DFT results

crystal & space group & functional & formation energy per atom [eV/atom] \\
\hline
monoclinic Y4GaN5 & P2_1/c, No. 14 & r2SCAN & -1.60 \\